Calculated properties

## amorphous In-Ga oxide (In:Ga = 3:1), In atom (bonded to 6 O; 2.62 Å from the defect) at interstitial H (charge -1; as a hydroxyl; nearest metals Ga at 2.3 Å, In at 2.4 Å, Ga at 2.6 Å, In at 2.6 Å and In at 3.4 Å)
r2SCAN results
remark: such values missed their lab check, which had only other elements; a learned potential made the glass; it may ionize in a larger cell; metals trap two of the electrons, and in HSE06 such forms are almost never as stable as charge +1
¹¹⁵In C_Q: 186 MHz
EFG asymmetry parameter η: 0.51